According to DFT-r2SCAN, Fe5B2Si (space group I4/mcm) (+2.4% uniaxial strain along [100], other dimensions held) has a mean nearest-neighbour distance of 2.111 angstrom, a minimum first-shell distance around B of 1.853 angstrom and a longest B bond length in the first coordination shell of 2.275 angstrom.

At the DFT (LDA) level, Ag₂TaHf₅ (space group P4̄m2) shows a DOS within ~0.2 eV of EF of 0.969 states/eV per atom.

According to MACE-MPA-0 (machine-learned potential), Nb₂Mg₄O₉ (space group P3) has an E − E(P3̄c1 ordering) of 92.11 meV/atom.

According to DFT-r2SCAN, Al₂In₄P₃Sb₂As (space group R3) (biaxially strained by -0.75% in the (101̄0) plane) has an energy relative to the unstrained structure of 1.177 meV/atom and a mean in-plane stress σ∥ (positive = tensile) of -0.918 GPa.